First-principles data

RhSi in Pnma, Fe impurity, rich limits set by the pure elements or spontaneous vacancies, ignoring other compounds by PBEsol on r2SCAN geometries (remark: the same calculation in r2SCAN missed its lab check; this route is in doubt) -> Rh-rich equilibrium activation enthalpy of diffusion via V_Rh, with its most stable site as the zero of energy 5.55 eV, activation energy for Rh-vacancy-mediated diffusion at equilibrium under Si-rich conditions, referenced to the most stable site 3.78 eV
RhAl in Pm$\bar{3}$m, Zn impurity, rich limits set by the pure elements or spontaneous vacancies, ignoring other compounds by PBEsol on r2SCAN geometries (remark: the same calculation in r2SCAN missed its lab check; this route is in doubt) -> Rh-rich equilibrium activation enthalpy of diffusion via V_Rh, with its most stable site as the zero of energy 9.31 eV, activation energy for Rh-vacancy-mediated diffusion at equilibrium under Al-rich conditions, referenced to the most stable site 3.50 eV